Formula	System	Functional	Remark	Result
amorphous InGaZnO4 with an amorphous SiO2 overlayer (model #2)	O atom (bonded to 1 H at 0.97 Å, 1 Si at 1.69 Å and 1 In at 2.25 Å; bonded to the added H; 0.8 Å into the amorphous SiO2 from the interface) at N on O's site with added H (charge +5; spin moment 1 μB; 0.9 Å into the amorphous InGaZnO4 from the interface) in a stack	PBEsol ΔSCF on HSE06 geometries	atoms' shifts narrowly missed their lab check; one small model of the interface; the mean of any spin-split line; includes a wider rearrangement of the stack; an unsure alignment; atoms move off their sites; includes this model's interface dipole	core-level O 1s binding-energy shift (relative to the mean line inside the amorphous InGaZnO4 without the defect) 3.77 eV
a-Ga-Zn-O (cation ratio Ga:Zn = 5:1)	O atom (neighbours Ga at 1.87 Å (which has 4 O), Ga at 1.92 Å (4 O), Ga at 1.92 Å (4 O); 2.08 Å from the defect) at an O vacancy (charge +2; the missing O was bonded to 4 Ga; nearest metals Ga at 2.0 Å, Ga at 2.1 Å, Ga at 2.3 Å, Ga at 2.4 Å and Ga at 3.6 Å)	r2SCAN ΔSCF	not checked against measurements; a learned potential made the glass; without the cell's charged background, about 0.2 eV higher per unit of positive charge	core-level O 1s binding-energy shift (relative to its element's mean in the defect-free film) 0.84 eV
a-In-Ga-O (cation ratio In:Ga = 2:1)	O atom (neighbours Ga at 1.85 Å (which has 4 O), In at 2.22 Å (6 O), In at 2.33 Å (6 O), In at 2.38 Å (6 O)), sample 7, generated by quenching, no defect introduced	r2SCAN ΔSCF	not checked against measurements; a learned potential made the glass	core-level O 1s binding-energy shift (relative to its element's mean in the defect-free film) 0.54 eV
amorphous In-Ga-Zn oxide (In:Ga:Zn = 2:3:1)	O atom (neighbours Ga at 1.84 Å (which has 4 O), Ga at 2.06 Å (5 O), In at 2.08 Å (4 O)), defect-free, quenched sample 7	HSE06 ΔSCF on r2SCAN geometries	not checked against measurements; a learned potential made the glass	core-level O 1s binding-energy shift (relative to its element's mean in the defect-free film) -0.08 eV
monoclinic HfO2(010) sandwiched between Mo(110) electrodes with 5.6 additional O atoms/nm²	O atom (bonded to 1 Mo at 1.93 Å and 1 Hf at 1.98 Å with an angle of 111°; 2.4 Å from the defect's centre; 2.0 Å into the monoclinic HfO2(010) from the electrode's outer plane) at interstitial H (4.1 Å into the monoclinic HfO2(010) from the electrode's outer plane) in a stack	PBEsol ΔSCF on r2SCAN geometries	atoms' shifts narrowly missed their lab check; one small model of the interface; includes a wider rearrangement of the stack; atoms move off their sites; the shift's zero is unsure by a few tenths of an eV	core-level O 1s binding-energy shift (relative to the mean line 3 to 5.5 Å from the metal in the monoclinic HfO2(010) without the defect) -1.38 eV; initial-state part of the O 1s shift (relative to the mean line 3 to 5.5 Å from the metal in the monoclinic HfO2(010) without the defect) -0.54 eV; final-state (screening) part of the O 1s shift (relative to the mean line 3 to 5.5 Å from the metal in the monoclinic HfO2(010) without the defect) -0.84 eV
amorphous In-Zn oxide (In:Zn = 1:5)	O atom (neighbours Zn at 1.92 Å (which has 3 O), Zn at 1.94 Å (4 O), In at 2.13 Å (6 O); 3.17 Å from the defect) at interstitial H (charge -1; as H on metal; nearest metals Zn at 1.7 Å, Zn at 1.7 Å, Zn at 1.7 Å, Zn at 3.3 Å and Zn at 3.4 Å)	LAK ΔSCF on r2SCAN geometries	not checked against measurements; a learned potential made the glass; usually not the lowest form at this charge; without the cell's charged background, about 0.2 eV higher per unit of positive charge	core-level O 1s binding-energy shift (relative to its element's mean in the defect-free film) -0.64 eV
a-Ga-Zn-O (cation ratio Ga:Zn = 2:1)	O atom (neighbours Ga at 1.80 Å (which has 4 O), Ga at 1.81 Å (4 O), Zn at 1.94 Å (4 O); 2.79 Å from the defect) at an O vacancy (charge +2; the missing O was bonded to 2 Ga and 1 Zn; nearest metals Zn at 2.2 Å, Ga at 2.7 Å, Ga at 3.3 Å, Ga at 3.5 Å and Zn at 3.5 Å)	HSE06 ΔSCF on r2SCAN geometries	not checked against measurements; a learned potential made the glass; without the cell's charged background, about 0.2 eV higher per unit of positive charge	core-level O 1s binding-energy shift (relative to its element's mean in the defect-free film) 0.40 eV
surface-hydroxylated m-HfO2(-111) (2.3 OH_t and 2.3 OH_br per nm²)	O atom (bonded to C and Ti) of intact adsorbed Ti(OMe)4, θ = 0.76 nm⁻²	r2SCAN ΔSCF on r2SCAN+rVV10 geometries	not checked against measurements; a bond of the surface opens	core-level O 1s binding-energy shift (relative to O bonded to C and Ti in gaseous Ti(OMe)4) 0.58 eV; initial-state part of the O 1s shift (relative to O bonded to C and Ti in gaseous Ti(OMe)4) 1.78 eV; final-state (screening) part of the O 1s shift (relative to O bonded to C and Ti in gaseous Ti(OMe)4) -1.20 eV